First-principles data

1. C7H3ClN2O2 [P-1], (001) in-plane biaxial strain of +2.25%: rVV10 theoretical minimum direct energy gap 2.484 eV
2. Ti6W5Al [Immm]: PBEsol+DMFT maximum long-time d-shell magnetic moment in the paramagnetic phase 0.115 μB, max. d-shell μ_inst 1.602 μB, QP mass enhancement 1.070
3. Ba2CaRuS6 [I4/m]: MACE-MPA-0 (machine-learned potential) frequency of the lowest Γ-point optical mode (negative values denote imaginary frequencies) -105.7 1/cm
4. C2H18CdN2O12S2 [P-1], at 1 gigapascals: rVV10 maximum first-shell Cd–neighbour separation r_max 2.313 Å, volume change -2.325 %
5. ordered Zr0.6Ti0.4Se2 [C2/m]: r2SCAN+D3(BJ) theoretical minimum direct energy gap 0.204 eV
6. CsTlIn2ICl3 [P1], P1-ordered, unlike-pair fraction 45%: DFT (PBEsol) (remark: doubtful) hole effective mass mh* harmonically averaged over directions 1.149 m0
7. FeCo7 [Cmmm]: MEAM (force field) compression modulus 204 GPa
8. P4S9 [P21/c]: r2SCAN+D3(BJ) (remark: doubtful) hole effective mass mh* harmonically averaged over directions 2.931 m0
9. ordered Hg0.5Zn0.5S0.5Se0.5 [P2/m]: DFT (PBEsol) D(E) averaged from about 0.2 eV below to about 0.2 eV above EF 0.289 states/eV per atom, arithmetic mean of the Voigt and Reuss shear moduli 30.64 GPa, polycrystalline Young's modulus (Hill) 81.77 GPa, VRH Poisson's ratio 0.334, longitudinal wave speed cL in a polycrystal 3.915 km s⁻¹, speed of sound (shear waves, polycrystal) 1.954 km s⁻¹
10. TaMo2C2 [R-3m]: DFT (PBEsol) (remark: without LO-TO splitting) top zone-centre optical mode 689 1/cm
11. Sc2YAlN4 [P4mm]: HSE06 hybrid DFT calculated density 4.657 g cm⁻³, average distance from each atom to its closest neighbor 2.122 Å, unit-cell edge length a 3.218 Å, length of lattice vector c 9.013 Å, average nearest-neighbor distance at the 6-coordinate Y site 2.305 Å
12. C7H5Br2NO2 [P-1]: rev-vdW-DF2 theoretical bandgap energy 2.80 eV